First-principles data

DFT (PBEsol) predicts that InTe-I (uniaxial strain ∥ [001]: +0.8%) has a 589 nm reflectivity of 53.74 %, a RI at 589 nm of 5.253, an extinction coefficient κ (λ = 589 nm) of 2.516, a RI at 193 nm of 0.872 and an extinction coefficient κ (λ = 193 nm) of 2.101.